Calculated properties

Ce3FeAlS7 (No. 173) by r²SCAN => formation energy per atom -1.89 eV per atom
Sc12Mn5C15 (No. 189) by r²SCAN => formation energy per atom -0.46 eV per atom
FePd4Pt4 (No. 139) by r²SCAN => formation energy per atom -0.15 eV per atom
wilhelmkleinite (ZnFe2(AsO4)2(OH)2) by r²SCAN+U => formation energy per atom -1.52 eV per atom
NaPbYCl6 (No. 163) by r²SCAN+rVV10 => formation energy per atom -2.14 eV per atom
Sr3Ag2In3 (No. 63) by r²SCAN => formation energy per atom -0.45 eV per atom
TiRhPtGa (No. 119) by r²SCAN => formation energy per atom -0.94 eV per atom
BiMn2GaS6 (No. 11) by r²SCAN => formation energy per atom -0.73 eV per atom
Rh2AgZn3 (No. 123) by r²SCAN => formation energy per atom -0.35 eV per atom
La2Cu3Sn (No. 69) by r²SCAN => formation energy per atom -0.36 eV per atom
CuPtCrO6 (No. 163) by r²SCAN => formation energy per atom -0.99 eV per atom
Ba2InSbS5 (No. 36) by r²SCAN+rVV10 => formation energy per atom -1.47 eV per atom
CaYCuS3 (No. 63) by r²SCAN => formation energy per atom -1.90 eV per atom
Sc4PtGa12 (Im-3m) by r²SCAN => formation energy per atom -0.58 eV per atom
BaCdBe2Cl8 (No. 148) by r²SCAN => formation energy per atom -1.89 eV per atom
SrCa2YAu4 (R-3m) by r²SCAN => formation energy per atom -0.82 eV per atom
RbSbP2S6 (No. 4) by r²SCAN+rVV10 => formation energy per atom -0.59 eV per atom
Ce2PrNd3N6 (No. 12) by r²SCAN => formation energy per atom -1.63 eV per atom
Pd6CuAg2 (No. 69) by r²SCAN => formation energy per atom -0.03 eV per atom
Cr2ZnC (No. 194) by r²SCAN => formation energy per atom 0.03 eV per atom
AcNiGa2 (No. 65) by r²SCAN => formation energy per atom -0.59 eV per atom
TaCo4B2 (No. 65) by r²SCAN => formation energy per atom -0.27 eV per atom
Y2NiIr3Ge4 (No. 115) by r²SCAN => formation energy per atom -0.77 eV per atom
MgGa2S4 (No. 121) by r²SCAN => formation energy per atom -1.06 eV per atom
La2IrZn7 (No. 115) by r²SCAN => formation energy per atom -0.38 eV per atom
CaSn(OH)2Br2 (No. 156) by r²SCAN => formation energy per atom -1.56 eV per atom
KCdCrCl6 (No. 163) by r²SCAN+U+rVV10 => formation energy per atom -1.58 eV per atom
FrCu3SeS (P3m1) by r²SCAN+rVV10 => formation energy per atom -0.51 eV per atom
HgNpSnI6 (No. 149) by r²SCAN+rVV10 => formation energy per atom -0.74 eV per atom
Co5Pt (No. 123) by r²SCAN => formation energy per atom -0.01 eV per atom
UHf3Se8 (No. 12) by r²SCAN+rVV10 => formation energy per atom -1.49 eV per atom
Ag2CuBr2Cl (No. 36) by r²SCAN+rVV10 => formation energy per atom -0.45 eV per atom